First-principles data

DyGa<sub>2</sub>Sn<sub>14</sub> (F-43m, No. 216), (331) slab by r2SCAN → surface energy γ 0.60 J/m²
In3S4 (Cmmm), (310) surface by r2SCAN → surface energy γ 0.25 J/m²
I<sub>4</sub>Sb (P-43m, No. 215), (221) slab by r2SCAN+rVV10 (remark: perhaps lowered by a distortion) → surface energy γ 0.11 J/m²
Au2Sb2TeSe (P-1), (01-1) surface by r2SCAN+rVV10 → surface energy γ 0.48 J/m²
AgAl<sub>2</sub>In<sub>4</sub>Li<sub>5</sub>Te<sub>12</sub> (I-4, No. 82), (100) slab by r2SCAN → surface energy γ 0.45 J/m²
NF3 (R3c), (10-17) surface by r2SCAN+rVV10 → surface energy γ 0.07 J/m²
CuKO<sub>2</sub> (Pmmm, No. 47), (210) slab by r2SCAN → surface energy γ 0.34 J/m²
Al<sub>4</sub>BiInSb<sub>4</sub> (R3m, No. 160), (11-23) slab by r2SCAN+rVV10 → surface energy γ 0.68 J/m²